DFT results

RuMo3 in P2_1/m, No. 11 was studied in r²SCAN+rVV10, where its density of states within about 0.2 eV of the Fermi level equals 0.854 states/eV per atom.
Within MS1, Co2AgNi2Al5 in Amm2 is found to have a density of states within about 0.2 eV of the Fermi level of 0.357 states/eV per atom, a spin polarisation near the Fermi level of -5.07 % and a largest spin moment on one atom of 0.980 μB.
Within r²SCAN+D3(BJ), InGaNAs in Cm, No. 8 is found to have a density of states within about 0.2 eV of the Fermi level of 0.057 states/eV per atom.
Within r²SCAN, yttrium diselenide (YSe2) in P4_2/mnm, No. 136 is found to have a density of states within about 0.2 eV of the Fermi level of 1.162 states/eV per atom.
carbon bisulfide (CS2) in P-3m1, No. 164 was studied in LAK, where its density of states within about 0.2 eV of the Fermi level equals 0.352 states/eV per atom and its mean Fermi velocity equals 7.362 10⁵ m/s.
TaPt2S2Se4 in P3m1, No. 156 was studied in rev-vdW-DF2, where its density of states within about 0.2 eV of the Fermi level equals 0.340 states/eV per atom.
Within GGA-PBEsol, Hf3CoNi2Si3 in P3m1 (remark: doubtful) is found to have a density of states within about 0.2 eV of the Fermi level of 0.605 states/eV per atom.
Gd4BiSbN4 in P4/mmm, No. 123 (using the Gd4BiSbO4 cell parameters) was studied in HSE, where its density of states within about 0.2 eV of the Fermi level equals 0.347 states/eV per atom, its spin polarisation near the Fermi level equals 66.14 % and its largest spin moment on one atom equals 6.904 μB.
LaAu2Hg2 in I4/mmm, No. 139 was studied in AM05, where its density of states within about 0.2 eV of the Fermi level equals 0.463 states/eV per atom.
fluorite-type plumbic oxide (under an applied pressure of 3 GPa) was studied in GW (G0W0@PBEsol), where its density of states within about 0.2 eV of the Fermi level equals 0.265 states/eV per atom and its mean Fermi velocity equals 2.240 10⁵ m/s.
Within GGA-PBEsol, AlB2-type niobium diboride in P6/mmm, No. 191 is found to have a density of states within about 0.2 eV of the Fermi level of 0.340 states/eV per atom and a mean Fermi velocity of 8.262 10⁵ m/s.
Within r²SCAN, La2Au6Si in P-3m1 is found to have a density of states within about 0.2 eV of the Fermi level of 0.463 states/eV per atom.
Al4N3Sb in P-4m2, No. 115 was studied in r²SCAN, where its density of states within about 0.2 eV of the Fermi level equals 0.297 states/eV per atom.
ordered Mo0.5W0.5S3 in P4mm, No. 99 was studied in r²SCAN, where its density of states within about 0.2 eV of the Fermi level equals 0.221 states/eV per atom.
Ba2RuPbS6 in P4/mmm, No. 123 (under an applied pressure of 1 GPa) was studied in r²SCAN, where its density of states within about 0.2 eV of the Fermi level equals 0.389 states/eV per atom and its largest spin moment on one atom equals 2.000 μB.
Within MVS, Hg2PbSiAs4 in I-42m, No. 121 is found to have a density of states within about 0.2 eV of the Fermi level of 0.100 states/eV per atom.
Within r²SCAN, ordered CdSnS0.5Te1.5 in P4/mmm, No. 123 (using the Pb2Sn2STe3 cell parameters) is found to have a density of states within about 0.2 eV of the Fermi level of 0.192 states/eV per atom.
Ti3Sn in Pm-3m, No. 221 was studied in GGA-PBEsol, where its density of states within about 0.2 eV of the Fermi level equals 1.456 states/eV per atom.
Within OFR2, Mo2Al3 in I4/mmm (+1.2% biaxial strain in the (001) plane) is found to have a density of states within about 0.2 eV of the Fermi level of 0.497 states/eV per atom, an energy relative to the unstrained cell of 2.865 meV/atom and a mean in-plane stress, positive in tension of 2.605 GPa.
Cu4Ag3Sn3 in P3m1 (-1.5% biaxial strain in the (0001) plane) was studied in r²SCAN, where its density of states within about 0.2 eV of the Fermi level equals 0.347 states/eV per atom, its energy relative to the unstrained cell equals 2.875 meV/atom and its mean in-plane stress, positive in tension equals -1.597 GPa.
Ir2Pt3 in R-3m, No. 166 was studied in GGA-PBEsol, where its density of states within about 0.2 eV of the Fermi level equals 1.264 states/eV per atom.
Within r²SCAN, α-Sr2VO4 in I4/mmm (+1.5% biaxial strain in the (001) plane, other dimensions held) is found to have a density of states within about 0.2 eV of the Fermi level of 0.354 states/eV per atom, a spin polarisation near the Fermi level of 99.38 %, a largest spin moment on one atom of 1.004 μB, an energy relative to the unstrained cell of 5.608 meV/atom and a mean in-plane stress, positive in tension of 4.510 GPa.
Within HSE, BaSnBi2 in Cmcm, No. 63 (remark: doubtful) is found to have a density of states within about 0.2 eV of the Fermi level of 0.331 states/eV per atom.
Mn2CuIn in F-43m, No. 216 was studied in PBEsol+SOC, where its density of states within about 0.2 eV of the Fermi level equals 0.603 states/eV per atom, its largest spin moment on one atom equals 3.238 μB and its largest orbital moment on one atom, in size equals 0.009 μB.
PtCo2PdNi4 in Pmmm, No. 47 (under uniaxial strain of -0.5% in the [100] direction) was studied in MS-PBEl (remark: doubtful: the cells may be in different spin or electronic states, so their differences needn't come from the stated change), where its density of states within about 0.2 eV of the Fermi level equals 0.849 states/eV per atom, its spin polarisation near the Fermi level equals -66.00 % and its largest spin moment on one atom equals 2.058 μB.
PdPtCoTe6 in P312, No. 149 was studied in BLYP, where its density of states within about 0.2 eV of the Fermi level equals 0.359 states/eV per atom.
Within LDA, HfNi4Hg in F-43m, No. 216 is found to have a density of states within about 0.2 eV of the Fermi level of 0.665 states/eV per atom.
Within rMS-RPBEl, Y2BiS2 in I4/mmm, No. 139 is found to have a density of states within about 0.2 eV of the Fermi level of 0.463 states/eV per atom.
Mg4Co in Ibam was studied in r²SCAN, where its density of states within about 0.2 eV of the Fermi level equals 0.377 states/eV per atom, its spin polarisation near the Fermi level equals -14.12 % and its largest spin moment on one atom equals 1.523 μB.
Ba2RhZnSe6 in Fm-3m was studied in BLYP (remark: doubtful), where its density of states within about 0.2 eV of the Fermi level equals 1.131 states/eV per atom.
Within SCAN, WSbBi in I4/mmm, No. 139 is found to have a density of states within about 0.2 eV of the Fermi level of 0.424 states/eV per atom.
Within HSE, Nb3In in Pm-3n (+2% biaxial strain in the (001) plane) is found to have a density of states within about 0.2 eV of the Fermi level of 0.794 states/eV per atom, an energy relative to the unstrained cell of 4.809 meV/atom and a mean in-plane stress, positive in tension of 2.611 GPa.